- Ba1 Cu1 Er1 S3 [Cmcm]: HSE06 minimum site-exchange energy of two unlike atoms 2.89 eV
- Ni1 Te2 V1 [P-3m1], elements: metals: r2SCAN+rVV10 minimum site-exchange energy of two unlike atoms -0.11 eV
- AgIn3As2Te2 [P-4m2]: r2SCAN+rVV10 minimum site-exchange energy of two unlike atoms 0.69 eV
- ullmannite-type BiIrSe: r2SCAN+rVV10 minimum site-exchange energy of two unlike atoms 4.41 eV
- TiMn2 Laves phase: r2SCAN minimum site-exchange energy of two unlike atoms 1.19 eV
- AgAuSe [Cmcm], elements: metals: r2SCAN minimum site-exchange energy of two unlike atoms 0.20 eV
- Ni3 Zn1 [I4/mmm]: r2SCAN minimum site-exchange energy of two unlike atoms 0.11 eV
- Ca5In2Sb6 [Pbam]: r2SCAN minimum site-exchange energy of two unlike atoms 1.98 eV
- Ag1 Sb1 Se1 [Pnma], elements: metals: r2SCANh minimum site-exchange energy of two unlike atoms 1.49 eV
- FeRh2Cd [P4/mmm]: r2SCAN minimum site-exchange energy of two unlike atoms 1.29 eV
- tetragonal Cu2CdGeSe4, elements: metals: r2SCAN minimum site-exchange energy of two unlike atoms 0.30 eV
- Fe2 Ge7 Y3 [Cmmm]: r2SCAN minimum site-exchange energy of two unlike atoms 1.38 eV